First-principles data

## ordered MgTe0.8S0.2 (I-4), temperature: 300
derived from AMSET without the carriers' screening of phonons (r²SCAN's bands fitted to HSE06's, with spin-orbit coupling), and from the phonons' Boltzmann equation (r²SCAN+rVV10) results
peak figure of merit with electrons at 900 K for the lattice scaled from 300 K: 0.274

## Mg2ZnAs2 (11-20) (P3m1)
r²SCAN results
surface energy: 0.76 J/m²

## Sr2GaTaO6 (P4/mcc)
HSE06 results
computed band gap: 4.75 eV

## ordered Ta0.5Nb0.5 (Cmmm)
r²SCAN results
shear modulus: 49 GPa
Young's modulus: 136 GPa

## Ti6ON (P-31c)
r²SCAN+DMFT at 600 K with no U on the anions, paramagnetic, from the conductivity under 0.5 eV results
plasma energy of the conductivity under 0.5 eV by DMFT: 2.77 eV

## RhSbO4 (Cmmm), temperature: 300
Boltzmann equation in the hybrid HSE06 results
mean lattice thermal conductivity at 300 K by the Boltzmann equation in HSE06: 57.26 W/(m K)
lattice thermal conductivity in its worst direction at 300 K by the Boltzmann equation in HSE06: 37.47 W/(m K)
ratio of the best direction's lattice thermal conductivity to the worst's at 300 K by the Boltzmann equation in HSE06: 2.22
mean width of the phonons, as a share of their frequency, at 300 K by the Boltzmann equation in HSE06: 0.60 %
share of the lattice thermal conductivity that is tunnelling between modes at 300 K by the Boltzmann equation in HSE06: 0.00 %

## La3IrSn (Pnma), (103) surface
r²SCAN results
surface energy: 0.81 J/m²

## TiMnFe4 (F-43m)
r²SCAN results
net magnetic moment: 1.88 μB per atom

## Ca3ZnO (R-3c)
r²SCAN+rVV10 results
volume: 21.9 Å³ per atom

## anti-CdI2-type Ti2O (P-3m1)
phonons alone in r²SCAN, at 300 K results
mean free path of electrons at 300 K in r2SCAN, with any correction for spin-orbit coupling: 8.4 nm
phonon-limited resistivity at 300 K in r2SCAN, with any correction for spin-orbit coupling: 19.49 μΩ cm

## CuMgInTe3 (Cc)
HSE06 results
formation energy: -0.61 eV per atom

## BaCd (Pm-3m)
r²SCAN+rVV10 results
spin polarisation of the current, negative for the minority spin: 0.00 %
root-mean-square Fermi velocity: 6.75 10⁵ m/s
lowest plasma frequency of any direction: 4.70 eV
resistivity times mean free path: 15.3 10⁻¹⁶ Ω m²
resistivity times mean free path, along the best axis: 15.3 10⁻¹⁶ Ω m²
resistivity times mean free path, along the worst axis: 15.3 10⁻¹⁶ Ω m²

## NaHgIn (P-6m2)
r²SCAN results
net magnetic moment: 0.00 μB per atom

## BaSrNBr (R-3m)
HSE06 results
computed band gap: 2.44 eV

## Ti5CN4 (R-3m)
r²SCAN, harmonic results
top of the phonon spectrum by r2SCAN: 702 cm⁻¹
lowest phonon among the waves that double the cell (negative if imaginary) by r2SCAN: 83 cm⁻¹
ratio of the lowest phonon gap's upper edge to its lower (1 if there is no gap) by r2SCAN: 1.28
harmonic heat capacity per volume at 298 K by r2SCAN: 3.121 MJ/(m³·K)

## ZrBi2H (R3m)
r²SCAN, intrinsic part, bands filled at 300 K results
spin Hall conductivity in r2SCAN with the spin along its own flow: 51 ħ/e S/cm
spin Hall conductivity in r2SCAN: 6 ħ/e S/cm

## ordered Mg0.75Zn0.25S (I-42m)
HSE06 results
computed band gap: 4.20 eV

## Ba2SrUO6 (R-3)
Meep, on r²SCAN with the gap of HSE06 results
wire grid's extinction ratio at 193 nm: 7.0 dB
wire grid's transmittance at 193 nm: 64 %

## La2InTe (010) (Cmcm)
r²SCAN results
surface energy: 0.43 J/m²

## BaGe7N10 (Pc)
r²SCAN results
formation energy: -0.29 eV per atom

## YCuSb2 (P4/nmm), (112) surface
PBEsol results
surface energy: 0.84 J/m²

## NbVInC (P-3m1)
r²SCAN, for the best-conducting or the mean polarisation results
remark: above a zero of ε1 at 0.83 eV that is too damped to count
energy of the lowest plasmon for the best-conducting or the mean polarisation: 17.78 eV

## K2Sb4O11 (C2/m)
r²SCANh results
net magnetic moment: 0.00 μB per atom

## cubic Laves phase SrPd2 (Fd-3m)
r²SCAN results
formation energy: -0.66 eV per atom

## BeCdGe2P4 (I-4)
r²SCAN results
shear modulus: 51 GPa
Young's modulus: 127 GPa

## Hf4ZrC4 (31-2) (C2/m)
r²SCAN results
work function: 3.47 eV

## YIr2O6 (P-31m)
Boltzmann equation in r²SCAN results
mean width of the phonons, as a share of their frequency, in r2SCAN at 300 K: 1.0 %

## ordered AgGa0.5Al0.5O2 (P-3m1), temperature: 300
HSE06 results
lattice thermal conductivity in its best direction at 300 K by the Boltzmann equation in HSE06: 26.05 W/(m K)
mean lattice thermal conductivity with one isotope of each element at 300 K by the Boltzmann equation in HSE06: 26.36 W/(m K)
share of the heat-carrying phonons' scattering that is by four-phonon collisions at 300 K by the Boltzmann equation in HSE06: 12.1 %
free path beyond which half of the heat is carried at 300 K by the Boltzmann equation in HSE06: 41.0 nm
lattice thermal conductivity along a at 300 K by the Boltzmann equation in HSE06: 25.87 W/(m K)
lattice thermal conductivity along b at 300 K by the Boltzmann equation in HSE06: 25.87 W/(m K)

## YCoSi2 (Cmcm)
phonons alone in r²SCAN, at 300 K results
mean free path of electrons at 300 K in r2SCAN, with any correction for spin-orbit coupling: 5.4 nm
phonon-limited resistivity at 300 K: 24.40 μΩ cm

## GdS2 (P21/c)
Boltzmann equation in r²SCAN results
remark: without scattering by spins
ratio of the lattice thermal conductivity in r2SCAN at 300 K in the best direction to that in the worst: 1.17
lattice thermal conductivity in r2SCAN at 300 K in the worst direction: 2.58 W/(m K)
mean lattice thermal conductivity at 300 K by the Boltzmann equation in r2SCAN: 2.84 W/(m K)

## Mn17Fe12 (110) (I-43m)
r²SCAN results
work function: 4.13 eV

## Ta8InC4 (C2/m)
r²SCAN results
volume: 14.3 Å³ per atom